Computed values

[r²SCAN] AlGaIn2P4 in No. 160, fixed In2GaAlAs4 cell: mean distance to the nearest neighbour = 2.494 Å, mean distance from the P site to its 4 nearest neighbours = 2.553 Å
[PBEsol] ordered Sn0.5Si0.5O2 in No. 12, under biaxial strain of +2% in the (100) plane, other dimensions fixed: mean distance to the nearest neighbour = 1.701 Å, shortest distance from Sn to its first shell of neighbours = 1.919 Å, longest distance from Sn to its first shell of neighbours = 1.946 Å